KNiSn3 (I4mm)
functional: r2SCAN+rVV10
enthalpy of formation: -0.20 eV atom⁻¹